When Hg7S5Se2 in I-4m2 is calculated with PET-MAD-S 1.6+D3(BJ) (machine-learned potential), the incompressibility is 54 GPa.
We ran GLLB-SC on CdZn5S3Se3 in #156 (+2.25% shear strain between [1-100] and [11-20]) and found that its average electron effective mass is 0.15 m₀.
We ran PBEsol on In2Ga2AlP5 in #8 (-2% biaxial strain in the (010) plane) and found that its longest P–neighbour distance in the first coordination sphere is 2.516 Å and its out-of-plane strain ε_⊥ for the (010) orientation is 1.399 %.
We ran PBE on RuCo2Cu in #8 (-3% biaxial strain in the (100) plane) and found that its avg. Fermi velocity v_F is 2.695 10⁵ m/s, its spin polarization near the Fermi level is -31.41 %, its maximum atom-resolved spin moment is 1.726 Bohr magnetons and its energy relative to the unstrained structure is 36.07 meV atom⁻¹.